Simulation summary

Calculations on the band of the Ta-Cl stretch of Cl bonded to Hf and Ta (mixed with the Ta-Cl stretch of Cl bonded to Ta; one mode per cell) at the reacting site after the step O-H* + TaCl5 → O-TaCl4* + HCl on hydroxylated monoclinic HfO2(-111) slab carrying 2.3 bridging and 2.3 terminal OH groups per square nanometer (cell area 1.3 nm²) with r2SCAN+rVV10 (remark: such values missed their lab check in r2SCAN+rVV10; the product may have lower forms; less sure, as it couples to atoms that were held) yield an ω_harm of 317 cm^-1 and a ν̃_harm with H replaced by ²H of 316 cm^-1.
With r2SCAN+rVV10, we obtain for a gain peak (mostly the O-H stretch of hydrogen-bonded OH bonded to Si; the lower in wavenumber of 2 such) in the infrared difference spectrum (after less before, reacting groups only, field normal to the surface, 20 cm-1 line width) of the step O-H* + Hf(OiPr)4 → O-Hf(OiPr)3* + iPrOH on α-cristobalite SiO2(101) with a single-silanol density of 4.9 nm⁻² (cell area 1.6 nm²) (remark: such values missed their lab check in r2SCAN+rVV10; the product may have lower forms) an ω_harm of 3235 cm^-1.
With RPBE at r2SCAN's lattice, we obtain for the (B_{Ga}–Be_{i}) defect complex in gallium mononitride (charge 0, C1 but nearly Cs symmetry, local vibrational mode: the 2nd highest of 13) a harmonic vibrational wavenumber of 1000 cm^-1.
Calculations on the band of the free N-H stretch of hydrogen-bonded NH2 bonded to Si (the lower in wavenumber of 2 such; one mode per cell) at the reacting site before the step N-H* + N-Hf(NH2)3* → (N)2Hf(NH2)2* + NH3 (earlier: HfCl4 binds at N-H and loses Cl as HCl, then NH3 replaces the grafted group's Cl with NH2, releasing HCl (three times)) on (0001)-oriented β-Si3N4 with 6.0 NH2 and 6.0 NH surface species per nm² (cell area 1.5 nm²) with GGA-PBEsol (remark: such values missed their lab check in r2SCAN+rVV10) yield an ω_harm of 3438 cm^-1.